{"compound": "aqueous cleavage of the Ge-Ge bond of Ge(OGeH3)(GeH3)2-GeH3 (a cluster model of germanium under its native oxide) by HF", "system": "3 extra explicit H2O, [etchant] = 1 M, direct route, no adduct", "method": "LC-ωPBE-D3(BJ)/SMD//B3LYP-D4", "remark": "this method missed its lab check; in ωB97M-V/SMD it lies below a neighboring minimum, so is no barrier from that side", "ΔG(separated reactants → TS2) at 25 °C (H transfer) [kJ mol⁻¹]": 132.8}
{"compound": "Hf–O bond cleavage in Hf(OH)3-OHf(OH)3 (a cluster model of HfO2) by H3PO4 in aqueous solution", "system": "6 additional explicit waters, etchant concentration 1 mol/L, via initial coordination of the entering group to the metal", "method": "LC-ωPBE-D3(BJ)/SMD//B3LYP-D4", "remark": "this method missed its lab check; no saddle was found, so a constrained structure stands in for it; includes the metal's uptake of water; the metal may hold too few waters; forms with a further bridge, which can be much lower, were left out", "ΔG‡(TS2) with respect to the separated reactants for Hf–O bond scission at 25 °C [kJ mol⁻¹]": -118.0}
{"compound": "SiH3-SiH3 + HF reaction in water (Si–Si cleavage, cluster model of Si)", "system": "4 additional explicit water molecules, 1 M etchant, associative mechanism", "method": "PBE0-D3(BJ)/SMD//B3LYP-D4", "remark": "this method missed its lab check; a structure keeps a stray imaginary mode", "relative Gibbs free energy of transition state 2 at 25 °C (Si–Si bond cleavage and H transfer, separated reactants taken as zero) [kJ mol⁻¹]": 104.4}
{"compound": "the aqueous cleavage of the Ge-N bond of GeF3-NH2 (a cluster model of the oxidised surface of a nitride of Ge) by HF with H3O⁺", "system": "3 further explicit waters, etchant at 1 mol/L, its parts already together, associative path", "method": "ωB97M-V/C-PCM//B3LYP-D4", "remark": "this method missed its lab check; in ωB97M-V/SMD it lies below a neighboring minimum, so is no barrier from that side", "ΔG(separated reactants → TS2) at 25 °C (H transfer) [kJ mol⁻¹]": -1.7}